Calculated properties

mercury(II) cyanamide (No. 14) by r²SCAN+D4 → minimum optical vibrational frequency 32 cm⁻¹, maximum phonon frequency ω$_{max}$ at Γ (with NAC) 2213 cm⁻¹, combined spectral width of the hyperbolic regions 307 cm⁻¹, frequency of the softest polar mode 54 cm⁻¹